r2SCAN predicts that Ag4 Sb1 Sn1 (P4/mmm) (remark: without LO-TO splitting) has a highest-frequency Γ mode without LO–TO splitting of 148 cm^-1. LDA predicts that Rh3 Sc2 Y1 (P4/mmm) (remark: doubtful) has an average DOS within approximately ±0.2 eV of the Fermi level of 0.358 states/eV per atom. TASK gives I3 Mg3 P1 (Pm) (remark: doubtful) a hole effective mass (harmonic mean over directions) of 0.825 m0. vdW-DF2 gives Ag2 Ca1 Se2 (P-3m1) a ΔH$_{f}$ of -0.90 eV per atom. PBEsol predicts that Ba2Cd2Au4LiZn (C222) has a ΔH$_{f}$ of -0.50 eV per atom. WC gives Ni2GaAl (P4/mmm) an average DOS within approximately ±0.2 eV of the Fermi level of 0.426 states/eV per atom, an average band velocity magnitude at E$_{F}$ of 6.999 10⁵ m/s and an E − E(Fm-3m) of -2.35 meV atom⁻¹. rVV10 predicts that CaCuPtSi2 (I-4m2) (+2.4% biaxial strain in the (001) plane, other dimensions held) has an average DOS within approximately ±0.2 eV of the Fermi level of 0.462 states/eV per atom, a strain-induced change in total energy of 12.29 meV atom⁻¹ and a mean in-plane stress σ$_{∥}$ (positive = tensile) of 4.527 GPa. PBEsol predicts that Ni1 Sr1 Zn2 (R3m) has a Debye temperature from elastic constants of 253.4 K. HSE06 predicts that KLaSe2 (R-3m) has a calculated minimum direct energy gap of 3.454 eV. PET-OMAD-S (machine-learned potential) predicts that Au4 Ca1 Sb4 Sr3 (Fmm2) has a bulk modulus of 53 GPa. vdW-DF predicts that Na2CdSnSTe3 (Cm) (remark: doubtful: the gap is so narrow that the bands may be crossed or inverted) has a calculated energy band gap of 0.12 eV. HISS predicts that Al1 Ca2 La1 N1 (P4/mmm) has a calculated energy band gap of 0.00 eV. AK13 predicts that PbB2SnO6 (R-3) has an effective mass of electrons of 0.64 m0. r2SCAN predicts that Ge1 Hf1 O8 Zr2 (C2/m) (remark: without LO-TO splitting) has a highest-frequency Γ mode without LO–TO splitting of 802 cm^-1. mBEEF predicts that Fe8In (I4/mmm) has an average DOS within approximately ±0.2 eV of the Fermi level of 0.766 states/eV per atom, a degree of spin polarisation around E$_{F}$ of -53.40 % and a highest spin moment of any atom of 2.740 μB. PET-OMat-S (machine-learned potential) gives Os6AlSi (P4/mmm) (on the lattice of Ni6AlSi) a min. optical phonon freq. at Γ (imag. as negative) of 112.7 cm^-1.